Computed values

[r²SCAN+rVV10] Si-terminated bare CoSi2(111) surface (outermost trilayer Si-Co-Si), surface Co atom (bonded to 7 Si, and to Cl of the adsorbate; 0.5 Å below the adsorbate-free surface's top heavy atom; one of 2 alike) beside reacted SiCl4 (split into Cl2Si (on Co) and 2 × Cl (on Co and Si)), at a coverage of 0.91/nm² (remark: other products may be lower): shortest bond length Co-Si = 2.24 Å, longest bond length Co-Si = 2.40 Å, bond length Co-Cl (to the adsorbate) = 2.37 Å